DFT results

Q: What does MACE-MPA-0 (machine-learned potential) give for Au$_{5}$Pd [P4/mmm] (remark: without LO-TO splitting)?
A: The highest-frequency Γ mode without LO–TO splitting is 161 1/cm.

Task: estimate the PET-OMAD-S (machine-learned potential) result for In$_{4}$NP$_{3}$ [R3m] (+2% biaxial strain in the (0001) plane) (remark: without LO-TO splitting).
Answer: highest-frequency Γ mode without LO–TO splitting 499 1/cm

Task: estimate the PBEsol result for Cu$_{2}$In [Cmcm] (remark: without LO-TO splitting).
Answer: highest-frequency Γ mode without LO–TO splitting 221 1/cm

Q: What does HISS give for CaF$_{6}$Mn [R$\bar{3}$] (remark: without LO-TO splitting)?
A: The highest-frequency Γ mode without LO–TO splitting is 675 1/cm.

Task: estimate the SevenNet-l3i5 (machine-learned potential) result for PdB2O4 [C2/c] (remark: without LO-TO splitting).
Answer: highest-frequency Γ mode without LO–TO splitting 1033 1/cm

Q: What does r2SCAN+D3(BJ)-ATM give for Na2YBiO4 [P2/m] (at 7.5 GPa) (remark: without LO-TO splitting)?
A: The highest-frequency Γ mode without LO–TO splitting is 513 1/cm.

Task: estimate the HSE06 result for LaMgSn [P6$_{3}$/mmc] (remark: without LO-TO splitting).
Answer: highest-frequency Γ mode without LO–TO splitting 266 1/cm

Q: What does r2SCAN+D3(BJ)-ATM give for B6Sb5P [P31m] (+4.5% shear strain between [11-20] and [0001]) (remark: without LO-TO splitting)?
A: The highest-frequency Γ mode without LO–TO splitting is 704 1/cm.

Q: What does MACE-MPA-0 (machine-learned potential) give for AuPt$_{2}$Zn$_{3}$ [P4/mmm] (remark: without LO-TO splitting)?
A: The highest-frequency Γ mode without LO–TO splitting is 180 1/cm.

Q: What does PBEsol give for Br$_{3}$CsPb [R$\bar{3}$c] (-1.5% biaxial strain in the (0001) plane) (remark: without LO-TO splitting)?
A: The highest-frequency Γ mode without LO–TO splitting is 161 1/cm.

Task: estimate the PET-OMat-S (machine-learned potential) result for Ag$_{4}$NiRh [I422] (remark: without LO-TO splitting).
Answer: highest-frequency Γ mode without LO–TO splitting 305 1/cm

Task: estimate the r²SCAN result for Sr<sub>2</sub>NaO<sub>2</sub>Br [No. 166] (remark: without LO-TO splitting).
Answer: highest-frequency Γ mode without LO–TO splitting 461 1/cm

Task: estimate the PET-MAD-S 1.6 (machine-learned potential) result for Os$_{2}$PbTi [Fm$\bar{3}$m] (remark: without LO-TO splitting).
Answer: highest-frequency Γ mode without LO–TO splitting 195 1/cm

Q: What does MACE-MPA-0 (machine-learned potential) give for H$_{2}$K$_{2}$S [C2/c] (remark: without LO-TO splitting)?
A: The highest-frequency Γ mode without LO–TO splitting is 4385 1/cm.

Q: What does PBEsol give for Cu$_{8}$NiRh [P2/m] (remark: without LO-TO splitting)?
A: The highest-frequency Γ mode without LO–TO splitting is 273 1/cm.

Task: estimate the r²SCAN result for As$_{5}$Ga$_{3}$In$_{4}$Sb$_{2}$ [R3m] (remark: without LO-TO splitting).
Answer: highest-frequency Γ mode without LO–TO splitting 251 1/cm